DFT results

According to r2SCAN meta-GGA, Ga at the Pt position (GaPt) (next to 8 Al, 1 Cu, 4 Ni and 1 Pt) in Pt₂Ni₃CuAl₆ (Cm) (1/6 substitution) has a substitution energy of 2.63 eV. At the r2SCAN+SOC level, Mg3IrZn8 (Cm) shows a density of electronic states g(E) within roughly 0.4 eV on either side of the Fermi level of 0.213 states/eV per atom. According to r2SCAN+rVV10, WOI₃ (P4₂/mnm) has an a-axis lattice constant of 12.52 Å and a unit-cell parameter c of 3.782 Å. According to GGA-PBEsol, a (101̄0) slab of Ca₃PdAl₃Ge₂ (P6̄2m) (18.0 Å thick layer) has an electron work function of 3.04 eV.